An O atom (bonded to 1 In and 2 Ga at 1.87 to 2.20 Å) in amorphous multicomponent oxide with In, Ga and Zn cations in a mole ratio of 1:3:2 (non-defective cell, melt-quench realization 1) was studied in HSE06 on r2SCAN geometries (remark: such values missed their lab check; a learned potential made the glass), where its quadrupole coupling C_Q of ¹⁷O equals 5.07 MHz.